Calculated properties

CaSWO6 (P3) was studied in optB88-vdW, where its computed smallest direct gap equals 2.982 eV.
rhombohedral Na3CrH6 (#148) was studied in B3PW91, where its magnetic moment equals 0.30 μB/atom.